monoclinic ZrO2 (space group P21/c), Ca on Zr's site next to N on O's site, charge +1, at a 3-fold site of O, C1 symmetry by r2SCAN meta-GGA → d(N–O) at the defect 1.255 Å, net integrated spin magnetization 2 Bohr magnetons